RuFeSi₄ (space group P4/mmm), 1/1 SL | r2SCAN | crystal density: 5.595 g cm⁻³ | average nearest-neighbor distance: 2.356 Å | lattice parameter a: 3.926 Å | lattice constant c: 5.185 Å | average nearest-neighbor distance around Fe (CN = 8): 2.430 Å | average nearest-neighbor distance around Ru (CN = 8): 2.430 Å
Ba2SrMgS4 (space group P2/m) | HSE06 | theoretical energy gap: 3.01 eV
Co₄VLu (space group F4̄3m) | PBEsol (remark: doubtful) | electronic DOS in a window of about ±0.4 eV centered on the Fermi energy: 1.518 states/eV per atom | DOS spin polarization near EF: -36.94 % | maximum spin magnetic moment on a single atom: 1.105 μ_B
Pt₄PdV (space group C2/m) | MACE-MPA-0 (machine-learned potential) | V/N: 15.2 Å³ per atom
SnZrHf₂S₇Te (space group Cm), 1/1 SL | SCAN+rVV10 | electronic DOS in a window of about ±0.4 eV centered on the Fermi energy: 0.105 states/eV per atom
KCsCAs₂ (space group C2/m), 2/2 SL | HSE06 | V/N: 37.4 Å³ per atom
TiKO₃ (space group C2/m) | r2SCAN (remark: doubtful) | conduction-band effective mass: 1.39 m₀
AlReSi (space group P4/nmm) | r2SCAN | E_form: -0.53 eV/atom
SnCdCuAgS₄ (space group I4̄) | MS2 (remark: doubtful: it includes the strain energy of another functional's geometry) | E_form: -0.35 eV/atom
La2NiCuAs2 (space group P-6m2) | PBEsol | V/N: 20.4 Å³ per atom
SnTi₆GeN₂ (space group Amm2), 1/1 SL | PBEsol | S-wave velocity of the polycrystalline material: 3.722 km/s | Debye temperature from elastic constants: 514.1 K
Ga₂Ni₂IrRuLi₂ (space group P4̄m2), 1/1 SL | r2SCAN | electronic DOS in a window of about ±0.4 eV centered on the Fermi energy: 0.573 states/eV per atom
HgCaGe (space group P6₃/mmc) | PBEsol (remark: doubtful) | electronic DOS in a window of about ±0.4 eV centered on the Fermi energy: 0.236 states/eV per atom
RbCsBr₂Cl₄ (space group P3̄m1), 3/3 SL | HSE06 | V/N: 33.8 Å³ per atom
GaAlIn₂Zr₂Ta₂ (space group P4mm), 1/1 SL | rMS-RPBEl (remark: doubtful: it includes the strain energy of another functional's geometry) | E_form: -0.22 eV/atom
Ca₂Ba₂SeSTe₂ (space group Pm), 1/1 SL | PBEsol | theoretical energy gap: 1.25 eV
ZnHg₃Se₂Te₂ (space group P3m1) | SCAN | power reflection coefficient at 589 nm: 31.91 % | refractive index at 589 nm: 3.414 | extinction coefficient at 589 nm: 0.756 | refractive index at 193 nm: 1.716 | extinction coefficient at 193 nm: 2.065
Ir₃GdC (space group Pm3̄m) | PBEsol | magnetic moment per atom: 1.40 μB per atom
Sr3Ca3Zn2 (space group Pmma), 2 + 2 superlattice | r2SCAN | electronic DOS in a window of about ±0.4 eV centered on the Fermi energy: 0.937 states/eV per atom
PbSrH₂O₂ClBr (space group P3m1), 1/1 SL | r2SCAN | E_form: -1.76 eV/atom
BiYO₃ (space group P3m1), 1/1 SL | BLYP | V/N: 15.6 Å³ per atom
Pd₂Pt₂W (space group C2/m) | WC | electronic DOS in a window of about ±0.4 eV centered on the Fermi energy: 0.738 states/eV per atom
Cr₄VNb (space group F4̄3m), 1/1 SL | r2SCAN | crystal density: 7.499 g cm⁻³ | average nearest-neighbor distance: 2.532 Å | lattice parameter a: 6.780 Å | average nearest-neighbor distance around Nb (CN = 16): 2.842 Å | average nearest-neighbor distance around V (CN = 16): 2.842 Å
Ag2Ga (space group Cmcm) | PBEsol | E_form: -0.05 eV/atom